DFT results

MgHg3O4 [P-43m] was studied in HISS, where its lowest optical phonon frequency at Γ (imaginary shown as negative) equals 40.37 cm⁻¹.

the calcium cobalt oxide CaCo2O6 [P-31m, #162] was studied in PET-OMat-S (machine-learned potential), where its lowest optical phonon frequency at Γ (imaginary shown as negative) equals 168.7 cm⁻¹.

Within PET-OMat-S (machine-learned potential), Zn4CdSSe4 [I-4m2, #119] is found to have a lowest optical phonon frequency at Γ (imaginary shown as negative) of 42.00 cm⁻¹.

magnesium metasilicate [C2/m, #12] (biaxially strained by +2.4% in the (001) plane) was studied in DFT (PBEsol), where its lowest optical phonon frequency at Γ (imaginary shown as negative) equals 143.5 cm⁻¹, its mean phonon thermal conductivity κph at a temperature of 300 K equals 17.59 W/m·K and its isotopically pure lattice thermal conductivity κ_pure at 300 K, averaged over x, y and z equals 17.83 W/m·K. In experiments on unstrained MgSiO3 (enstatite, Pbca), the thermal conductivity is 4.34 W/(m K) (293 K).